DFT results

A neutral vacancy on the platinum sublattice in hexagonal Pt2InSb (P-6m2, No. 187) was studied in r2SCAN with the RPA's correction, where its RPA-corrected platinum vacancy formation energy equals 1.42 eV.
Within r2SCAN with the RPA's correction, a neutral vacancy on the platinum sublattice in tetragonal MgPt5Si (P4/mmm, No. 123) is found to have a RPA-corrected platinum vacancy formation energy of 1.45 eV.